Simulation summary

According to DFT-r2SCAN, vacancy-mediated Ge diffusion in Ta₂AlC (P6₃/mmc, no. 194) (on the Al sublattice, in a pair with one Al vacancy) (remark: this method missed its lab check; diffusion in real samples may be far faster) has an Ea for diffusion, equilibrium cv, vs. bulk Al of 3.41 eV.